Calculated properties

DFT-r2SCAN predicts that BiZn5Ba4 (C2/m) (remark: doubtful: the cell and its end members may not have kept one structure) has a ΔE_mix vs. Immm Ba2Zn3 and Immm Ba2Bi3 of 22.37 meV/atom.

optB88-vdW gives Bi5ZnBa4 (C2/m) (remark: doubtful: the cell and its end members may not have kept one structure) a ΔE_mix vs. Immm Ba2Zn3 and Immm Ba2Bi3 of -21.54 meV/atom.